Crystal, System, Theory, Remark, Result
As in place of Ge or Si at the interface of Si0.5Ge0.5 on Si(110), 1.19×10¹⁴ per cm², r2SCAN, the alloy is an ordered stand-in, "energy relative to the main interface site (in place of Si, in the interior of Si0.5Ge0.5) 0.07 eV"
Ge-doped type-A CoSi2/Si(111) interface (Ge on Si site), 1.95×10¹⁴ per cm², r2SCAN, the contact is strongly strained; an idealized interface; this method failed its lab check, "energy relative to the main interface site (in place of Si, in the interior of Si) 0.01 eV; energy relative to the main interface site (in place of Si, in the sixth atomic layer of Si) 0.01 eV; energy relative to the main interface site (in place of Si, in the third atomic layer of Si) 0.00 eV; energy relative to the main interface site (in place of Si, in the second atomic layer of Si) 0.01 eV; energy relative to the main interface site (in place of Si, in the first atomic layer of Si) 0.11 eV; energy relative to the main interface site (in place of Si, in the first atomic layer of CoSi2) 0.56 eV"